DFT results

We ran CHGNet 0.3.0 (machine-learned potential) on Ge5Sn in I-4m2 ([001] axis strained by +1.5%, remaining dimensions unchanged) (remark: doubtful: it relaxed to a cell whose proportions differ from the given one's by over 8%) and found that its energy relative to the unstrained cell is 1.124 meV/atom and its uniaxial stress, positive in tension is 0.948 GPa.
When YScIn2N4 in Pm (+3% (001) biaxial strain) is calculated with PET-OMAD-S (machine-learned potential), the energy relative to the unstrained cell is 25.20 meV/atom and the mean in-plane stress, positive in tension is 10.25 GPa.
We ran r2SCAN meta-GGA on Pb6S5Se in C2/m (+3% (001) biaxial strain) and found that its energy relative to the unstrained cell is 13.50 meV/atom and its mean in-plane stress, positive in tension is 2.612 GPa.
When In4Sb3Bi in Pmm2 (+4.5% shear deformation between [010] and [001]) is calculated with DFT (PBEsol), the energy relative to the unstrained cell is 5.259 meV/atom and the shear stress is 1.041 GPa.